DFT results

Formula; Method; Remark; Allen-Feldman thermal conductivity (600 K) [W/(m K)]
amorphous Al0.73Mg0.27O1.365; r2SCAN+rVV10; "a learned potential made the glass; this method failed its lab check; its conductivities tend to be low"; 1.78
amorphous Hf0.58Si0.27Al0.15O1.925; r2SCAN+rVV10; "a learned potential made the glass; this method failed its lab check; its conductivities tend to be low"; 0.839